DFT results

monoclinic HfO2(001) between TaN(001) electrodes, Ta atom (bonded to 5 N at 2.06 to 2.38 Å; 2.1 Å from the defect's centre; in the electrode's outer plane) at an O vacancy (1.9 Å into the monoclinic HfO2(001) from the electrode's outer plane) in a stack / r2SCAN ΔSCF (remark: atoms' shifts narrowly missed their lab check; one small model of the interface; the stack has a lower, rebuilt form; atoms move off their sites) / Ta 4f binding energy relative to gas-phase TaF5 (solid referenced to the Fermi level, gas to the vacuum level): -11.97 eV / Ta 4f BE shift vs. the mean BE inside the defect-free electrode: -0.03 eV
TaN(001)/a-Al2O3/TaN(001) stack, mean line of the regular Ta atoms inside the electrode in a stack / r2SCAN ΔSCF (remark: one small model of the interface; the stack has a lower, rebuilt form) / Ta 4f binding energy relative to gas-phase TaF5 (solid referenced to the Fermi level, gas to the vacuum level): -11.77 eV